First-principles data

tetragonal KLi2F3(1 0 0) slab in I4/mmm, No. 139, film 3.8 angstroms in thickness by DFT-HSE06 -> calculated energy band gap 7.67 eV
trigonal ZrTiNb2Mn8 in P3m1, No. 156 by MS1 -> calculated energy band gap 0.00 eV
rhombohedral LaYSeS(11-20) slab in R3m, No. 160, film 16.1 angstroms in thickness by DFT-HSE06 -> calculated energy band gap 0.00 eV
orthorhombic Cd4LaZn in Pmma, No. 51 by vdW-DF2 -> calculated energy band gap 0.00 eV
V8Au in I4/mmm, (100) surface, 4.4 Å film by HISS -> calculated energy band gap 0.00 eV
tetragonal Rb3Mn2Br7(0 0 1) slab in I4/mmm, No. 139, film 13.6 angstroms in thickness by DFT-PBEsol (remark: not the ground state) -> calculated energy band gap 0.76 eV
tetragonal NbPd2(1 0 0) slab in I4/mmm, No. 139, film 6.7 angstroms in thickness by DFT-HSE06 -> calculated energy band gap 0.00 eV
monoclinic Cs2Ga2As2O in C2/m, No. 12 by WC -> calculated energy band gap 0.92 eV
tetragonal Rb3AuI2(1 0 0) slab in I4/mmm, No. 139, film 10.2 angstroms in thickness by DFT-HSE06 -> calculated energy band gap 3.37 eV
SrCaZn2Si2 in P-3m1, (11-20) surface, 4.2 Å film by HISS -> calculated energy band gap 0.39 eV
trigonal Hf2Ni3CuAl2 in P3m1, No. 156 by DFT-r2SCAN -> calculated energy band gap 0.00 eV
tetragonal Ti3MoRh2(1 1 0) slab in P4/mmm, No. 123, film 4.4 angstroms in thickness by DFT (LDA) -> calculated energy band gap 0.00 eV
tetragonal HfPd2Si2(1 0 0) slab in I4/mmm, No. 139, film 7.8 angstroms in thickness by DFT-HSE06 -> calculated energy band gap 0.00 eV
monoclinic LiRhZn in Pm, No. 6 by optPBE-vdW -> calculated energy band gap 0.00 eV
CaZnGa3 in I-4m2, (100) surface, 4.2 Å film by HSE12 -> calculated energy band gap 0.00 eV
Ag2GeTe3 in Cc, (010) surface, 13.3 Å film by DFT-HSE06 -> calculated energy band gap 0.87 eV; vs experiment: bulk Ag2GeTe3 (phase not stated): band gap = 0.25 eV (thermal gap, transport)